Calculated properties

Ga2Au5Ge2 (C2/m), gallium-site cadmium, substituted fraction x = 1/6 by HISS => density of states within about 0.4 eV of the Fermi energy 0.284 states/eV per atom
PtVSe4 (C2/m), atomically thin sheet, 2 monolayers by r2SCAN+D3(BJ) => valence band maximum below the vacuum level 5.37 eV
SnS2 (Fd-3m), tin-site silicon, dopant: Si, 12.5% by HSE => calculated maximum bandgap in the neighbourhood of the Fermi energy 1.915 eV, calculated HOMO-LUMO gap 1.915 eV; vs measured: undoped SnS2 (hexagonal, P-3m1): band gap 2.3 eV
Ni2MgSi2 (I4/mmm), silicon-site zinc, substituted fraction x = 1/10 by PET-MAD-S 1.6 (machine-learned potential) => substitution energy 0.84 eV
(010)-oriented Ga2SSeTe surface (Cm), film 3.9 angstroms in thickness by HSE => calculated Eg 2.96 eV
AlSiP (P3m1), Hg substituting for Al (next to 3 P and 1 Si), 1 in 18 by r²SCAN => unit-cell parameter a 3.877 angstrom, c-axis lattice parameter 9.522 angstrom, ⟨d⟩ from the doped site to its 4 NNs 2.521 angstrom, relative variation of the volume per atom 0.603 %
Pt2S3 (C2/m) by optB88-vdW => density of states within about 0.4 eV of the Fermi energy 0.244 states/eV per atom
Ti3Sb (I4/mmm), neutral Ti vacancy (site 2 of 2), 36-atom cell by GGA-PBEsol => density of states within about 0.4 eV of the Fermi energy 1.324 states/eV per atom, total magnetic moment per cell 0.001 μB, highest spin moment of any atom 0.000 μB
(100)-oriented Au6NiPd surface (I4/mmm), film 6.0 angstroms in thickness by HSE (remark: doubtful: it includes the strain energy of another functional's geometry) => surface energy σ 0.81 J/m2
SnTi2Hf2S10, atomically thin sheet by GGA-PBEsol => conduction band minimum below the vacuum level 5.66 eV
Au (Fm-3m), (10-11) surface, 12.1 Å film by PET-OMat-S (machine-learned potential) => surface energy σ 0.63 J/m2; vs measured: Au (Fm-3m): mean surface energy 1.37 J/m²
IrTi3Zr2 (R-3m), titanium-site tungsten, substituted fraction x = 1/12 by PET-OMat-S (machine-learned potential) => substitution energy 0.24 eV